Computed values

PBE run on VF2 (P42/mnm), (001) surface, 6.6 Å film finished: vacuum work function = 2.6 eV
PBE run on TiReSi (10-10) surface (P-62m, #189), 13.7 Å thick film finished: vacuum work function = 4.3 eV
PBEsol run on In4P2AsSb (Pmm2, #25) finished: a = 4.300 Å, lattice parameter b = 8.624 Å, cell parameter along the c axis = 6.089 Å, density = 5.279 g/cm3, mean nearest-neighbour distance = 2.607 Å, mean In–neighbor distance (4 nearest neighbors) = 2.640 Å
MACE-MPA-0 (machine-learned potential) run on Li2SnN2 (P-3m1, #164) finished: enthalpy of formation = -0.3 eV atom⁻¹
PBE+D3(BJ) run on Mo3ReS6Se2 (Cm, #8), sulfur-site chlorine (ClS) (site 1 of 6), 8.33% Cl-doped finished: a = 25.44 Å, lattice parameter b = 3.169 Å, cell parameter along the c axis = 5.480 Å, mean distance between the dopant and its 3 nearest neighbours = 2.686 Å, ΔV_atom/V_atom = 1.491 %
PBEsol+D3(BJ) run on MgZnGe2O6 (R3, #146) (remark: doubtful: it includes the strain energy of another functional's geometry) finished: enthalpy of formation = -2.0 eV atom⁻¹
PBE+D3(BJ) run on TaMoSSe3 (P3m1, #156), neutral sulfur-on-selenium antisite defect (SSe) (site 1 of 3), 24-atom simulation cell (remark: doubtful) finished: DOS within ~0.4 eV of E_F = 0.354 states/eV per atom
r²SCAN+rVV10 run on GePb2SiC3Sn (Pmm2) (remark: doubtful: it includes the strain energy of another functional's geometry) finished: E_mix (ref. GeSi3C3Sn and GePb3C3Sn, both Pmm2) = 65.98 meV atom⁻¹
PBE run on CoFe (010) surface (P21/m, #11), 16.0 Å thick film finished: mean nearest-neighbour distance = 2.413 Å, slab thickness between the outermost nuclei = 14.05 Å, shortest interatomic distance = 2.374 Å
PBE run on Ge5SiAsP5, phosphorus-site sulfur (SP) (site 2 of 5) in a sheet, 6.67% S-doped (remark: doubtful) finished: vacuum work function = 4.2 eV
LDA run on Ge4STe2Se (Pm, #6) (remark: doubtful) finished: conduction-band effective mass = 0.21 mₑ
PBE run on HfZrTi2O8 (Cmm2, #35), neutral titanium vacancy (VTi) (site 1 of 2), 24-atom simulation cell finished: average outward movement of the atoms coordinating the defect site = 0.165 Å, displacement d_max of the most displaced host atom = 1.003 Å
PBE run on TiMo3N4 (P-6m2), neutral N vacancy (next to 3 Mo and 3 Ti), 32-atom cell, from the pure elements finished: formation energy = 2.7 eV
LAK run on HfZr2TiO8 (I-4, #82), titanium-site antimony (SbTi), sublattice concentration 1/4 finished: net μ_spin per cell = 1 μB, maximum spin magnetic moment on a single atom = 0.253 μB
SevenNet-l3i5+D3(BJ) (machine-learned potential) run on Ba3Ta2O8 (R-3m, #166) finished: bulk modulus B_0 = 71 GPa
PBE run on Li4H3O3Br (P21/m, #11) finished: enthalpy of formation = -1.6 eV atom⁻¹